First-principles data

DFT-r2SCAN gives CuSc5Se6S2 (R3m) a formation energy per atom of -1.8 eV atom⁻¹.
DFT-r2SCAN predicts that C substituting for N (site 1 of 8) in TiMo3N4 (P3m1) (4.17% C) has a DOS within ~0.4 eV of EF of 0.402 states/eV per atom.